DFT results

PBE+D3(BJ) run on SbVC2 (P63mc, hexagonal) finished: a-axis length = 3.273 Å, cell parameter along the c axis = 13.80 Å, mass density = 5.103 g/cm3, mean NN distance = 1.999 Å
r2SCAN meta-GGA run on Ga2AlAs3 (I-4m2, tetragonal), biaxially strained by +2% in the (001) plane finished: E_strained − E_unstrained = 6.740 meV per atom, average of the two in-plane principal stresses (tension taken as positive) = 2.300 GPa
GGA-PBE run on Sn2Si6C7Ge (P3m1, trigonal), (0001) in-plane biaxial strain of +2.4%, no out-of-plane cell relaxation finished: mean NN distance = 1.991 Å, shortest Ge–X distance (X in the first shell) = 2.298 Å, maximum first-shell Ge–neighbour separation r_max = 2.432 Å
DFT-LDA run on ordered In0.125Ga0.875Sb (P3m1, trigonal) finished: mass density = 5.739 g/cm3, mean NN distance = 2.638 Å, a-axis length = 4.305 Å, cell parameter along the c axis = 28.43 Å, average of the 4 shortest interatomic distances from the Sb site = 2.647 Å
r2SCAN meta-GGA run on SnPb4C3Ge2 (P3m1) (remark: doubtful: it includes the strain energy of another functional's geometry) finished: enthalpy of formation = 1.0 eV atom⁻¹
GGA-PBEsol run on Cu2ZnHfSe4 (I-42m) (remark: doubtful) finished: m_h* (harmonic average over directions) = 1.668 m0
PBE+D3(BJ) run on WSeTe (P63mc, hexagonal), biaxially strained by +0.75% in the (0001) plane finished: cell volume per atom = 22 Å³ per atom
PET-OMat-S (machine-learned potential) run on Y2InN3 (I4/mmm) finished: enthalpy of formation = -1.1 eV atom⁻¹